wurtzite AlN with Si on 6.25% of the cation sites and compensating vacancies on 2.08% of the cation sites, (0001) film at -2% biaxial strain, one quasi-random Al44Si3N48 cell by r2SCAN+rVV10 => effective coordination number (ECN) of Al 4.0, mean Al bond length 1.867 Å, effective coordination number (ECN) of Si 3.9, mean Si bond length 1.749 Å, effective coordination number (ECN) of N 3.9, mean N bond length 1.857 Å